Simulation summary

We ran r2SCAN+rVV10 on triclinic C13H20BrNO2 in P-1, No. 2 and found that its average Bader volume of C is 9.4 Å^3, its average Bader volume of H is 5.9 Å^3, its average Bader volume of O is 16.8 Å^3, its average Bader volume of N is 7.2 Å^3 and its average Bader volume of Br is 41.7 Å^3.